Calculated properties

We ran HSE on a nearest-neighbor Zn_Al–Be_Al pair in wurtzite AlN (charge +1, spin 3/2, about Cs symmetry, nucleus: N with 3 Al at 1.90 to 1.93 Å and 1 Zn at 2.11 Å, 5.29 Å from the atom with the most spin) (remark: a lower, rearranged state exists; a state with opposed spins is lower; the ground state is unsure) and found that its isotropic hyperfine parameter A_iso of ¹⁴N is 4.79 MHz, its nitrogen-14 anisotropic hyperfine parameter (A∥ − a)/2 is 8.76 MHz, its ¹⁴N NQCC is 5.15 MHz, its asymmetry parameter of the electric-field-gradient (EFG) tensor is 0.06, its Voronoi atomic spin population ρ is 0.557 electrons and its spin-up minus spin-down s occupation in the atom's PAW sphere is 0.012 electrons.